First-principles data

The (K_i + C_O) complex in alpha-quartz silica (space group P3221, no. 154) (spin state with total moment 0 μB for defect charge +3 and 1 μB for defect charge +2) was studied in HISS (remark: it has rearranged away from the named sites; the same atoms are lower as another defect; the pair isn't bound at some charges; an unsure charge correction), where its ΔQ (+3/+2) equals 9.17 amu^½ Å and its largest single-atom relaxation between charge states +3 and +2 equals 0.72 Å.

Within rev-vdW-DF2, adsorbed CH3CHOH on the ruthenium (0001) surface already bearing 1.9 methylcyclopentadienyl groups per square nanometer (1.59 nm² of surface per periodic cell) is found to have a shortest interfacial C–Ru bond, adsorbate C to surface Ru of 2.14 Å, a shortest interfacial H–Ru bond, adsorbate H to surface Ru of 1.98 Å, a shortest interfacial O–Ru bond, adsorbate O to surface Ru of 2.25 Å, a maximum C–H bond distance in the adsorbate of 1.16 Å, an adsorbate C–C bond length of 1.52 Å and an intramolecular C–O bond length of the adsorbed species of 1.49 Å.

Within LAK on r2SCAN geometries, a Ga atom (bonded to 6 O; 3.10 Å from the defect) at interstitial H (charge -1; as H on metal; nearest metals Ga at 1.6 Å, Ga at 1.8 Å, Zn at 2.8 Å, Ga at 3.1 Å and In at 3.2 Å) in a-InGaZnO (In:Ga:Zn = 1:4:1) (remark: such values missed their lab check; a learned potential made the glass; usually not the lowest form at this charge) is found to have a ⁷¹Ga quadrupolar coupling constant C_Q of 13.3 MHz.

Within r2SCAN+rVV10, one H2O molecule in amorphous As2Se3 network (saddle-point configuration at one amorphous cell's bottleneck, nearest atom 2.43 Å from the bottleneck center in the gas-free matrix, minimum penetrant–matrix distance H–Se 2.66 Å) (remark: a learned potential made the glass; a lower path may be missing) is found to have an overall charge on the molecule by Bader partitioning of -0.03 e, a max. bond length (molecule) of 0.975 Å, a greatest distance moved by any atom of the glass of 0.69 Å and a strain energy stored in the glass of 0.33 eV.

a single Ir adatom at a B step (with a triangular microfacet) of Pd(111) was studied in PBEsol (remark: the adatom is metastable, as it's lower once it enters or rearranges the surface), where its energy change on moving from the terrace to the foot of the step equals -1.389 eV.

Within r²SCAN, an added Mg atom in titanium silicon carbide (space group P63/mmc, no. 194) (kick-out configuration on an Si site) is found to have a magnetic moment on the Mg atom of 0 μB, an Ω_rel of 16.3 Å^3, a d_min(Mg-Ti) of 2.76 Å and a d_min(Mg-Si) of 2.89 Å.

Within r2SCAN+rVV10, Cl on N's site beside Cl on N's site in free-standing monolayer h-BN (remark: the same atoms are lower as another defect; the conduction band edge is a weakly bound state; such values missed their lab check) is found to have a (0/1−) CTL below the CBM of 1.15 eV.

Within r2SCAN ΔSCF, a Ti atom (bonded to 1 O at 2.02 Å and 4 N at 2.04 to 2.17 Å; 2.2 Å from the defect's centre; in the electrode's outer plane against the amorphous HfO2) at an N vacancy (in the electrode's outer plane against the amorphous HfO2) in a stack of a-HfO2/a-SiO2 MIM structure (TiN(001) electrodes, added O dose of 1.7 × 10¹⁴ atoms/cm²) (remark: atoms' shifts narrowly missed their lab check; one small model of the interface; the stack has a lower, rebuilt form) is found to have a change in the same atom's Ti 2p binding energy on introducing the defect of -0.29 eV.

Within rev-vdW-DF2, NH2(ads) on (Al,Co)-terminated CoAl(110) with AlCl(ads) already present at 6.6 nm⁻² (0.91 nm² of surface per periodic cell) (remark: this method missed its lab check on clean surfaces) is found to have a formation energy relative to NH3(g) and H2(g) of -0.42 eV and a weakening of adsorption relative to the clean surface (positive if weaker) of 0.21 eV.

A C atom (in C2H5; bonded to 2 H and C, and to Ge of the surface) of reacted ZnEt2 (split into C2H6OZn (with OH from the slab, on O) and C2H5 (on Ge)) on Ge(100)-(2×1), with one OH and one H on each dimer, and every OH on the same side of the row (coverage 0.78 per nm²) was studied in PBEsol ΔSCF on r2SCAN+rVV10 geometries (remark: not checked against measurements; other products may be lower), where its core-level C 1s binding-energy shift relative to C bonded to 2 H, C and Zn in gaseous ZnEt2 equals -0.89 eV.

Within rev-vdW-DF2, ring opening of adsorbed cyclo[CCCH2CHCCCHCH] to CCH2CHCCCHCHC* on Ir(100) (remark: not checked against measurements) is found to have an energy of reaction with all species adsorbed separately of -0.76 eV.

A surface Cu atom (bonded to 8 Cu, and to Si of the adsorbate; level with the adsorbate-free surface's top heavy atom) beside reacted SiH3(NiPr2) (split into C6H16NSi (on Cu) and H (on Cu)) on uncovered (100) face of copper (adsorbed at a surface density of 0.99 × 10¹⁴ per cm²) was studied in RPBE ΔSCF on r2SCAN+rVV10 geometries (remark: its lab check passed, but had no case like this; other products may be lower), where its Cu 2p3/2 BE (vs. EF, one-point calibration to experiment) equals 932.83 eV and its Cu 2p3/2 BE shift from the substrate signal equals 0.02 eV.

An O atom (bonded to 1 In and 2 Ga; 3.37 Å from the defect) at an O vacancy (charge +2; the missing O was bonded to 1 In and 2 Ga; nearest metals Ga at 2.5 Å, In at 2.7 Å, In at 3.4 Å, Ga at 3.6 Å and Ga at 3.7 Å) in amorphous oxide of In and Ga in the atomic ratio 1:5 was studied in r²SCAN (remark: such values missed their lab check; a learned potential made the glass; includes a lasting rearrangement of the glass), where its electric quadrupole coupling constant C_Q of the O-17 nucleus equals 5.27 MHz and its EFG tensor asymmetry equals 0.48.

niobium trialuminide (space group I4/mmm, no. 139) (tI8 D0₂₂, stretched along [001] under uniaxial stress) was studied in PBEsol (remark: past the first instability in r2SCAN), where its true tensile stress at 17.5% strain equals 29.3 GPa, its true tensile stress at 20% strain equals 30.6 GPa, its true tensile stress at 22.5% strain equals 31.3 GPa, its true tensile stress at 25% strain equals 31.5 GPa, its true tensile stress at 27.5% strain equals 31.3 GPa and its true tensile stress at 30% strain equals 30.8 GPa.

Within TASK on r2SCAN geometries, wz-CdS (P6_3mc) with 2.78% Ga substitution on the Cd sublattice, 5.5×10²⁰ cm⁻³ (neutral dopants in a periodic supercell, lattice constants fixed at the undoped r2SCAN+rVV10 values, without SOC) (remark: the same calculation in HSE06 missed its lab check) is found to have a calculated ΔEg on doping (host-like band edges) of -0.118 eV.

Within LAK on r2SCAN geometries, heavily doped AlAs (F-43m) with 3.12% substitution of As by O ([O] = 6.8×10²⁰ cm⁻³) (periodic dopant array, charge state q = 0, cell fixed to the undoped r2SCAN lattice, local symmetry 3m, no SOC) (remark: not checked against measurements; other states lie between the host-like edges) is found to have a calculated ΔEg on doping (host-like band edges) of 0.076 eV.

Within LDA, a parallel MoSi2N4 bilayer sliding from AbBcBbA BcCaCcB to AbBcBbA CaAbAaC stacking (-4% in-plane biaxial strain, sites labeled bottom to top, uppercase for anions and lowercase for cations) (remark: not checked against measurements) is found to have a γDW (shear, Frenkel-Kontorova) of 1.248 eV/nm, a tensile domain wall energy (Frenkel-Kontorova model) of 2.192 eV/nm and a Frenkel–Kontorova soliton width for a tensile wall of 16.77 nm.

Within LAK with a full core hole on r2SCAN geometries, an O atom (neighbours Ga at 1.87 Å (which has 4 O), Ga at 1.88 Å (4 O), Zn at 1.99 Å (4 O)) in amorphous oxide of Ga and Zn in the atomic ratio 1:1 (defect-free quenched configuration #6, spectral broadening 1 eV, measured ZnO peak used as the energy calibration standard) (remark: such values missed their lab check; a learned potential made the glass) is found to have a photon energy at which the O K-edge absorption cross section first reaches 0.25 Mb of 532.36 eV, a center of gravity of the O K-edge absorption from 528 to 548 eV of 538.62 eV, an O K-edge XAS peak position (1st of 2 peaks) of 534.6 eV and an O K-edge photoabsorption peak location (no. 2 of 2) of 536.9 eV.

a free-standing brookite TiO2(210) slab with 4 cation layers (Miller indices referred to a 9.2 × 5.4 × 5.1 Å cell, 4 H2O adsorbed per 73 Å² surface cell on each side) was studied in r2SCAN+rVV10 (remark: not checked against measurements; sensitive to the arrangement of H), where its mean d(cation–OH) for OH bonded to 2 cations on the face with lower E_vac equals 2.07 Å, its average net Bader charge of OH with 2 cation neighbors at the lower-vacuum-level surface equals -0.64 e, its mean bond distance of H2O attached to 1 cation on the side with the lower vacuum level equals 2.18 Å and its ⟨q_Bader⟩ for H2O coordinated by 1 cation on the lower-E_vac surface equals 0.04 e.

An O atom (bonded to 1 In and 2 Ga; 2.88 Å from the defect) at an O vacancy holding two H (charge +2; as one H on metal and a hydroxyl; the missing O was bonded to 2 In and 1 Ga; nearest metals Ga at 1.8 Å, In at 2.3 Å, In at 2.9 Å, In at 3.7 Å and Ga at 3.7 Å) in amorphous oxide of In and Ga in the atomic ratio 1:1 was studied in HSE06 on r2SCAN geometries (remark: such values missed their lab check; a learned potential made the glass), where its electric quadrupole coupling constant C_Q of the O-17 nucleus equals 4.21 MHz.

Within PBEsol, the band of the O-H stretch of weakly hydrogen-bonded OH bonded to Ga and In (one mode per cell) at the reacting site before the step O-H* + O-Si(SiCl3)Cl2* → (O)2Si(SiCl3)Cl* + HCl (earlier: Si2Cl6 binds at O-H and loses Cl as HCl; SiCl3 = trichlorosilyl) on amorphous InGaZnO4 with 6.9 OH per nm² (1.2 nm² cell) (remark: one small patch, and a learned potential made the glass) is found to have a d_avg of the bonds involved in the stretching mode of 0.982 Å.

gaseous InMe(OiPr) (name: isopropoxo(methyl)indium) was studied in binary-encounter-Bethe (BEB) theory on Hartree-Fock orbitals with an ωB97M-V threshold (remark: this method missed its lab check), where its peak total electron-impact ionisation cross-section equals 16.6 Å².

An O atom (bonded to 3 In and 1 Ga at 1.87 to 2.43 Å) in amorphous In-Ga-Zn oxide (In:Ga:Zn = 5:1:6) (defect-free, quenched sample 7) was studied in r2SCAN with semicore states (remark: such values missed their lab check; a learned potential made the glass), where its electric quadrupole coupling constant C_Q of the O-17 nucleus equals -3.69 MHz.

Within G0W0@ωB97X-D3(BJ)//ωB97X-D3(BJ), gaseous ZrF4(NHMe2) (name: (dimethylamine)tetrafluorozirconium) (remark: not checked against measurements) is found to have an ionization energy of occupied level 7, counted from the highest, degenerate levels grouped of 15.0 eV, an ionization energy of occupied level 8, counted from the highest, degenerate levels grouped of 15.0 eV, an ionization energy of occupied level 9, counted from the highest, degenerate levels grouped of 15.2 eV, an ionization energy of occupied level 10, counted from the highest, degenerate levels grouped of 15.6 eV, an ionization energy of occupied level 11, counted from the highest, degenerate levels grouped of 16.5 eV and an ionization energy of occupied level 12, counted from the highest, degenerate levels grouped of 17.1 eV.